Computed values

Crystal  Space group  System  Method  Remark  ¹⁷O principal hyperfine coupling constant (smallest in magnitude) [MHz]  Intermediate-magnitude principal value of the ¹⁷O hyperfine tensor [MHz]  ¹⁷O principal hyperfine coupling constant (largest in magnitude) [MHz]  Core-polarisation term of the isotropic ¹⁷O HFCC [MHz]
rutile germanium oxide  P42/mnm  defect pair of substitutional fluorine on the oxygen site and the oxygen vacancy (FO–VO), charge 0, spin 1/2, about C2v symmetry, nucleus: O with 3 Ge at 1.87 to 1.92 Å, 4.44 Å from the atom with the most spin, mean of 2 alike  HSE06 hybrid DFT  -  -3.08  -3.08  -4.65  0.33
theta-aluminium oxide  -  defect pair of substitutional hafnium on the aluminum site and the aluminum vacancy (HfAl–VAl), charge 0, spin 1, on the Al site with 4 O at a mean 1.77 Å and the Al site with 4 O at a mean 1.77 Å, about Cs symmetry, nucleus: O with 3 Al at 1.77 to 1.89 Å, 2.49 Å from the atom with the most spin, mean of 2 alike  HSE06 hybrid DFT  the ground state is unsure  -4.06  -4.08  -29.7  6.95